First-principles data

At the DFT-LDA level, Sn3SiO8 (C2, monoclinic) shows an average electron effective mass of 0.27 mₑ.
At the PBE+D3(BJ) level, BiAuF4 (Cmmm, orthorhombic) shows an average electron effective mass of 0.66 mₑ.
At the DFT (PBE) level, ZnCd2CaO4 (Cm, monoclinic) shows an average electron effective mass of 0.17 mₑ.
According to GFN1-xTB (tight binding), 39R-SiC (R3m) (+2.25% uniaxial strain along [0001], other dimensions held) has an average electron effective mass of 0.64 mₑ. Experimentally, unstrained SiC (α, wurtzite, P63mc) has an electron mass of 0.6 m_e.